DFT results

compound	case	functional	remark	common logarithm of the net per-site reaction rate in s⁻¹ at 150 °C, competition from other reactions ignored	common logarithm of the net per-site reaction rate in s⁻¹ at 250 °C, competition from other reactions ignored	common logarithm of the net per-site reaction rate in s⁻¹ at 350 °C, competition from other reactions ignored	common logarithm of the net per-site reaction rate in s⁻¹ at 450 °C, competition from other reactions ignored
dried amorphous SiO2, with strained, exposed Si and 1.4 free OH per nm²	reaction RuO4 → RuO3* + O* (opening one of the surface's Si-O bonds), 1.45 nm² cell, gas at 10 Pa	transition-state theory on r2SCAN+rVV10	this method missed its lab check on sticking probabilities; a higher saddle may lie on the way; an unconfirmed saddle; one patch of a glass that a learned potential made; the product can fall back, so it assumes a further step that takes 1 s; the slab has a lower form; with estimated vibrations	-4.6	-6.2	-7.3	-8.1